Compound	Symmetry	Case	Method	Remark	Result
GeSiO4	Cmmm	at the lattice parameters of SnSiO4	rigid-ion Morse (force field)	without LO-TO splitting	highest-frequency Γ mode without LO–TO splitting 845 1/cm
PbC3O8	Cmmm	-	DFT (PBE)	-	mean atomic volume 10.4 Å³ per atom